Computed values

In-Ga-Zn oxide (amorphous, 1:4:1 metal atomic ratio), Ga atom (neighbours O at 1.85, 1.85, 1.88 and 1.88 Å; nearest metal Ga at 3.02 Å; 2.41 Å from the defect) at an O vacancy holding two H (charge +1; as two H on metals; the missing O was bonded to 3 Ga and 1 Zn; nearest metals Ga at 1.8 Å, Ga at 2.0 Å, Ga at 2.4 Å, Zn at 2.5 Å and Ga at 3.5 Å)
functional: LAK on r2SCAN geometries
remark: a learned potential made the glass; the structure isn't a minimum in HSE06; this form is never the stable one in HSE06
s-channel spin population in the atom's projector augmented-wave sphere: -0.001 electrons
α minus β p-electron population in the atom's PAW sphere: -0.002 electrons
atomic d spin population ρd within the PAW radius: 0.000 electrons